First-principles data

SOGGA run on NbWCu2Al4 in C2 (remark: doubtful: it includes the strain energy of another functional's geometry) finished: energy of formation = -0.09 eV per atom
PET-MAD-S 1.6 (machine-learned potential) run on Mg4Sb2S in I4/mmm finished: energy of formation = -0.64 eV per atom
PET-OMat-S (machine-learned potential) run on WC-type ZrSe finished: energy of formation = -1.35 eV per atom
BEEF-vdW run on Sc4ZrAg5 in P4/mmm finished: energy of formation = -0.16 eV per atom
MACE-MPA-0 (machine-learned potential) run on Sr2BaAsPO8 in R3m finished: energy of formation = -2.73 eV per atom
hybrid DFT (HSE06) run on Hf3RhCo4Ir4 in P2/m (remark: doubtful: it includes the strain energy of another functional's geometry) finished: energy of formation = -0.72 eV per atom
AM05 run on Sc2Cd in I4/mmm (remark: doubtful: it includes the strain energy of another functional's geometry) finished: energy of formation = -0.22 eV per atom
DFT (LDA) run on Ti2PSb in P6_3/mmc finished: energy of formation = -1.03 eV per atom
MACE-MPA-0 (machine-learned potential) run on NbWPd8 in P4/m finished: energy of formation = -0.23 eV per atom
DFT (r2SCAN) run on Cu2Sn in P6_3/mmc finished: energy of formation = 0.21 eV per atom
r2SCAN+D3(BJ) run on Ge3SSe5 in P31m finished: energy of formation = -0.20 eV per atom
RPA@r2SCAN run on Pb2SnSSe2 in P-3m1 finished: energy of formation = -0.57 eV per atom
r2SCAN+rVV10 run on La4PdO8 in Cmmm finished: energy of formation = -2.97 eV per atom
RPA@r2SCAN run on ZrNi2Si2 in I4/mmm (remark: doubtful: it includes the strain energy of another functional's geometry) finished: energy of formation = -0.75 eV per atom
DFT-PBEsol run on MgAl2Nb6C3 in Cm, Cm order with 33% unlike pairs finished: energy of formation = -0.49 eV per atom
MS0 run on HfCuSi2 in P4/nmm finished: energy of formation = -0.35 eV per atom